Calculated properties

Rh on the In site in InAlP₂ (space group P4̄m2, #115) was studied in r²SCAN, where its Q_Bader(Rh), q = +2 equals 0.04 e and its Q_Bader(Rh), q = +1 equals 0.06 e.